| Crystal | Method | Remark | Result |
|---|---|---|---|
| dissociation of adsorbed Ni(PF₃) into Ni* and PF₃* on Ni/Si-terminated NiSi(111) | rev-vdW-DF2 | - | TS Ni···P distance (bond cleavage) 2.26 Å; ν_imag of the transition state (magnitude, slab frozen) 51 cm^-1; q_ads(TS), net Bader charge -0.40 e; change in forward activation energy on including zero-point energy -0.02 eV |
| reaction Ni(PF₃)₃* → Ni(PF₃)₂* + PF₃* on Ni-terminated δ-Ni₂Si(100) (axes b < a < c) | rev-vdW-DF2 | a reactant or product has no intact minimum | TS Ni···P distance (bond cleavage) 2.64 Å; ν_imag of the transition state (magnitude, slab frozen) 59 cm^-1; q_ads(TS), net Bader charge -0.28 e |